Calculated properties

Calculations on an O atom (bonded to 1 In, 1 Ga and 2 Zn; 3.41 Å from the defect) at interstitial H (charge -1; as H on metal; nearest metals Zn at 1.7 Å, In at 1.8 Å, Ga at 2.5 Å, Zn at 3.3 Å and Zn at 3.3 Å) in amorphous InGaZnO4 (cooled at 270 K/ps) with r²SCAN (remark: such values missed their lab check; a learned potential made the glass; usually not the lowest form at this charge) yield a C_Q(¹⁷O) of -3.84 MHz and an EFG asymmetry parameter η of 0.32.
With HSE06 on r2SCAN geometries, we obtain for an O atom (bonded to 1 In, 1 Ga and 1 Zn at 1.87 to 2.09 Å) in amorphous indium gallium zinc oxide with an atomic ratio of In:Ga:Zn = 3:1:2 (quenched sample no. 1, free of defects) (remark: such values missed their lab check; a learned potential made the glass) a C_Q(¹⁷O) of 6.46 MHz.
Calculations on an O atom (bonded to 2 In and 2 Zn; to 3 In and 2 Zn without the defect; 2.79 Å from the defect) at an O vacancy holding one H (charge -1; as H on metal; the missing O was bonded to 3 In and 1 Zn; nearest metals In at 1.7 Å, Zn at 2.0 Å, Zn at 2.2 Å, Zn at 2.7 Å and Zn at 3.0 Å) in amorphous In-Zn-O with In:Zn = 1:3 with LAK on r2SCAN geometries (remark: such values missed their lab check; a learned potential made the glass; it may ionize in a larger cell; metals trap two of the electrons, and in HSE06 such forms are almost never as stable as charge +1) yield a C_Q(¹⁷O) of 2.69 MHz.
With LAK on r2SCAN geometries, we obtain for an O atom (bonded to 2 In and 1 Ga; 2.38 Å from the defect) at an O vacancy (charge +2; the missing O was bonded to 3 In and 1 Zn; nearest metals Zn at 2.1 Å, In at 2.2 Å, In at 2.8 Å, In at 2.9 Å and Ga at 3.1 Å) in amorphous In-Ga-Zn oxide (In:Ga:Zn = 2:1:1) (remark: such values missed their lab check; a learned potential made the glass; includes a lasting rearrangement of the glass) a C_Q(¹⁷O) of 4.60 MHz.
Calculations on an O atom (bonded to 3 In; to 4 In without the defect; 2.58 Å from the defect) at an O vacancy holding one H (charge +1; as H on metal; the missing O was bonded to 4 In; nearest metals In at 1.8 Å, In at 2.6 Å, In at 2.6 Å, In at 3.6 Å and In at 3.6 Å) in amorphous In2O3 with HSE06 on r2SCAN geometries (remark: such values missed their lab check; a learned potential made the glass; includes a lasting rearrangement of the glass; the sign means little, as η is near 1) yield a C_Q(¹⁷O) of -3.93 MHz.
With LAK on r2SCAN geometries, we obtain for an O atom (bonded to 3 Ga; 2.70 Å from the defect) at an O vacancy holding two H (charge 0; as two H on metals; the missing O was bonded to 1 In and 2 Ga; nearest metals Ga at 2.1 Å, Ga at 2.4 Å, In at 2.5 Å, Ga at 2.9 Å and Ga at 3.3 Å) in amorphous indium gallium zinc oxide with an atomic ratio of In:Ga:Zn = 1:4:1 (remark: such values missed their lab check; a learned potential made the glass) a C_Q(¹⁷O) of 5.30 MHz.
With LAK on r2SCAN geometries, we obtain for an O atom (bonded to 2 In and 1 Ga; 3.82 Å from the defect) at an O vacancy (charge +2; the missing O was bonded to 2 In, 1 Ga and 1 Zn; nearest metals Zn at 2.5 Å, In at 2.8 Å, Ga at 2.8 Å, In at 3.3 Å and In at 3.5 Å) in amorphous In-Ga-Zn oxide (In:Ga:Zn = 3:2:1) (remark: such values missed their lab check; a learned potential made the glass; includes a lasting rearrangement of the glass) a C_Q(¹⁷O) of 4.63 MHz.
Calculations on an O atom (bonded to 1 Ga and 2 Zn; 2.93 Å from the defect) at an O vacancy (charge +2; the missing O was bonded to 1 Ga and 3 Zn; nearest metals Zn at 2.1 Å, Zn at 2.2 Å, Zn at 2.3 Å, Ga at 2.4 Å and Zn at 3.5 Å) in amorphous Ga-Zn oxide (Ga:Zn = 1:5) with HSE06 on r2SCAN geometries (remark: such values missed their lab check; a learned potential made the glass; includes a lasting rearrangement of the glass) yield a C_Q(¹⁷O) of 5.16 MHz.
With LAK on r2SCAN geometries, we obtain for an O atom (bonded to 1 In and 3 Zn; 3.74 Å from the defect) at interstitial H (charge -1; as a hydroxyl; nearest metals Zn at 2.5 Å, Zn at 2.5 Å, Zn at 2.6 Å, Zn at 2.6 Å and In at 2.7 Å) in amorphous In-Zn-O with In:Zn = 1:2 (remark: such values missed their lab check; a learned potential made the glass; it may ionize in a larger cell; metals trap two of the electrons, and in HSE06 such forms are almost never as stable as charge +1) a C_Q(¹⁷O) of -3.31 MHz.
With r²SCAN, we obtain for an O atom (bonded to 3 Zn; 3.48 Å from the defect) at an O vacancy (charge 0; the missing O was bonded to 4 Zn; nearest metals Zn at 1.7 Å, Zn at 1.9 Å, Zn at 1.9 Å, Zn at 3.0 Å and In at 3.4 Å) in amorphous indium gallium zinc oxide with an atomic ratio of In:Ga:Zn = 1:1:4 (remark: such values missed their lab check; a learned potential made the glass) a C_Q(¹⁷O) of 2.49 MHz and an EFG asymmetry parameter η of 0.82.
With HSE06 on r2SCAN geometries, we obtain for an O atom (bonded to 4 In at 2.17 to 2.28 Å) in amorphous In-Ga-Zn oxide (In:Ga:Zn = 10:1:1) (defect-free, quenched sample 1) (remark: such values missed their lab check; a learned potential made the glass) a C_Q(¹⁷O) of -1.43 MHz.
With HSE06 on r2SCAN geometries, we obtain for an O atom (neighbours Ga at 1.88 Å (which has 4 O), Ga at 1.98 Å (4 O), Zn at 2.03 Å (4 O); 2.73 Å from the defect) at interstitial H (charge -1; as H on metal; nearest metals Ga at 1.6 Å, Zn at 2.0 Å, Ga at 2.6 Å, Ga at 2.9 Å and Ga at 3.0 Å) in amorphous indium gallium zinc oxide with an atomic ratio of In:Ga:Zn = 1:3:2 (remark: such values missed their lab check; a learned potential made the glass; usually not the lowest form at this charge) a C_Q(¹⁷O) of 5.21 MHz and an EFG asymmetry parameter η of 0.81.
With r²SCAN, we obtain for an O atom (bonded to 2 In, 1 Ga and 1 Zn; 3.20 Å from the defect) at an O vacancy holding one H (charge -1; as H on metal; the missing O was bonded to 2 In and 2 Zn; nearest metals In at 1.7 Å, Zn at 1.9 Å, Zn at 2.0 Å, Zn at 2.6 Å and Zn at 3.3 Å) in amorphous indium gallium zinc oxide with an atomic ratio of In:Ga:Zn = 1:1:2 (remark: such values missed their lab check; a learned potential made the glass; it may ionize in a larger cell; metals trap two of the electrons, and in HSE06 such forms are almost never as stable as charge +1; includes a lasting rearrangement of the glass) a C_Q(¹⁷O) of 2.26 MHz and an EFG asymmetry parameter η of 0.63.
With LAK on r2SCAN geometries, we obtain for an O atom (bonded to 3 Ga; 2.58 Å from the defect) at an O vacancy (charge 0; the missing O was bonded to 3 Ga; nearest metals Ga at 1.5 Å, Ga at 1.6 Å, Ga at 2.2 Å, Ga at 3.5 Å and Ga at 3.9 Å) in amorphous In-Ga-O with In:Ga = 1:5 (remark: such values missed their lab check; a learned potential made the glass) a C_Q(¹⁷O) of 5.67 MHz.
Calculations on an O atom (bonded to 2 In, 1 Ga and 1 Zn; 3.60 Å from the defect) at an O vacancy (charge +2; the missing O was bonded to 3 In; nearest metals In at 2.3 Å, In at 2.5 Å, In at 3.0 Å, In at 3.2 Å and In at 3.3 Å) in amorphous indium gallium zinc oxide with an atomic ratio of In:Ga:Zn = 5:1:6 with LAK on r2SCAN geometries (remark: such values missed their lab check; a learned potential made the glass; includes a lasting rearrangement of the glass) yield a C_Q(¹⁷O) of 1.55 MHz.
Calculations on an O atom (bonded to 3 In and 1 Ga; 3.72 Å from the defect) at interstitial H (charge +1; as a hydroxyl; nearest metals In at 2.4 Å, In at 2.8 Å, Zn at 2.8 Å, In at 2.8 Å and In at 2.9 Å) in amorphous indium gallium zinc oxide with an atomic ratio of In:Ga:Zn = 3:1:1 with HSE06 on r2SCAN geometries (remark: such values missed their lab check; a learned potential made the glass) yield a C_Q(¹⁷O) of -1.20 MHz.
With r²SCAN, we obtain for an O atom (bonded to 1 In and 2 Ga; 3.01 Å from the defect) at an O vacancy holding one H (charge +1; as H on metal; the missing O was bonded to 1 In and 2 Ga; nearest metals Ga at 2.1 Å, In at 2.3 Å, Ga at 2.7 Å, Ga at 3.3 Å and In at 3.5 Å) in amorphous In-Ga-O with In:Ga = 3:1 (remark: such values missed their lab check; a learned potential made the glass) a C_Q(¹⁷O) of 3.56 MHz and an EFG asymmetry parameter η of 0.64.
Calculations on an O atom (bonded to 4 Zn at 1.91 to 2.13 Å) in amorphous In-Zn-O with In:Zn = 1:5 (quenched sample no. 2, free of defects) with r2SCAN with semicore states (remark: such values missed their lab check; a learned potential made the glass) yield a C_Q(¹⁷O) of 2.86 MHz.
With HSE06 on r2SCAN geometries, we obtain for an O atom (bonded to 2 In and 1 Ga at 1.90 to 2.17 Å) in amorphous In-Ga-O with In:Ga = 2:1 (quenched sample no. 2, free of defects) (remark: such values missed their lab check; a learned potential made the glass) a C_Q(¹⁷O) of 2.30 MHz.
With LAK on r2SCAN geometries, we obtain for an O atom (neighbours Zn at 2.02 Å (which has 4 O), Zn at 2.04 Å (4 O), In at 2.12 Å (5 O), Zn at 2.21 Å (5 O); 2.69 Å from the defect) at an O vacancy (charge +2; the missing O was bonded to 2 In and 1 Zn; nearest metals Zn at 2.1 Å, In at 2.2 Å, In at 2.3 Å, In at 3.3 Å and Zn at 3.5 Å) in amorphous indium gallium zinc oxide with an atomic ratio of In:Ga:Zn = 2:1:3 (remark: such values missed their lab check; a learned potential made the glass) a C_Q(¹⁷O) of 1.29 MHz and an EFG asymmetry parameter η of 0.34.
Calculations on an O atom (bonded to 3 Ga at 1.84 to 1.94 Å) in amorphous Ga-Zn-O with Ga:Zn = 5:1 (quenched sample no. 2, free of defects) with r²SCAN (remark: such values missed their lab check; a learned potential made the glass) yield a C_Q(¹⁷O) of 4.38 MHz and an EFG asymmetry parameter η of 0.78.
With LAK on r2SCAN geometries, we obtain for an O atom (neighbours Zn at 1.96 Å (which has 4 O), In at 2.07 Å (5 O), In at 2.12 Å (5 O); 2.57 Å from the defect) at interstitial H (charge -1; as H on metal; nearest metals Zn at 1.7 Å, In at 1.8 Å, Zn at 2.7 Å, Zn at 2.8 Å and Zn at 2.8 Å) in amorphous In-Zn oxide (In:Zn = 1:1) (remark: such values missed their lab check; a learned potential made the glass; usually not the lowest form at this charge) a C_Q(¹⁷O) of 5.65 MHz and an EFG asymmetry parameter η of 0.52.
With LAK on r2SCAN geometries, we obtain for an O atom (bonded to 2 Ga and 2 Zn; 2.54 Å from the defect) at an O vacancy holding two H (charge 0; as two H on metals; the missing O was bonded to 1 In and 2 Ga; nearest metals Ga at 1.8 Å, In at 2.1 Å, Ga at 2.5 Å, Zn at 3.3 Å and Ga at 3.4 Å) in amorphous indium gallium zinc oxide with an atomic ratio of In:Ga:Zn = 2:3:1 (remark: such values missed their lab check; a learned potential made the glass) a C_Q(¹⁷O) of -1.97 MHz.
With HSE06 on r2SCAN geometries, we obtain for an O atom (bonded to 4 Zn; 2.90 Å from the defect) at an O vacancy (charge 0; the missing O was bonded to 2 Ga and 1 Zn; nearest metals Ga at 1.3 Å, Ga at 1.3 Å, Zn at 3.0 Å, Zn at 3.0 Å and Zn at 3.5 Å) in amorphous In-Ga-Zn oxide (In:Ga:Zn = 1:3:6) (remark: such values missed their lab check; a learned potential made the glass; includes a lasting rearrangement of the glass; the sign means little, as η is near 1) a C_Q(¹⁷O) of -3.52 MHz.